Computed values

r2SCAN + SOC gives AgTe3 [Im-3m] (r2SCAN structure) (remark: without dispersion, so weakly bound layers or chains may lie too far apart; the lattice has imaginary phonons at 295 K in one or more functionals) a ⟨v_F⟩ of 10.6 ×10⁵ m/s.
LAK gives BaOs4Sb12 [Im-3] (r2SCAN structure) a ⟨v_F⟩ of 2.60 ×10⁵ m/s.
r2SCAN + SOC gives Bi2Ge3Te6 [R3m] (r2SCAN structure) (remark: without dispersion, so weakly bound layers or chains may lie too far apart; its Fermi surface is small, so slight doping could change this greatly; it has a gap, or nearly one, in some functional, so may be no metal) a ⟨v_F⟩ of 2.93 ×10⁵ m/s.
r2SCAN + SOC gives Nb₃Ru₅B₂ [#127] (r2SCAN-relaxed structure) a ⟨v_F⟩ of 4.75 ×10⁵ m/s.